DFT results

At the transition-state theory on r²SCAN+rVV10 (no better than guessing on published processes) level, the initial uptake of bis(ethylcyclopentadienyl)ruthenium after the inhibitor methoxytrimethylsilane (100 Pa; a full layer wherever it stays) on bare Ru(0001) versus methylated amorphous SiO2 (a model of SiOCH), with 2.8 Si-CH3 and 1.4 OH per nm² (precursor at 10 Pa) (remark: this method missed its lab check on sticking probabilities; first steps on ideal surfaces, not a film's selectivity; one patch of a glass that a learned potential made; the slab may have a lower form; this approach missed its lab check on selectivity; uptake on Ru(0001) is rough; uptake on SiOCH may be too high) shows a log10 of the uptake rate on Ru(0001) over that on SiOCH (250 °C) of 9.1 and a log10 of the uptake rate on Ru(0001) over that on SiOCH (350 °C) of 6.8.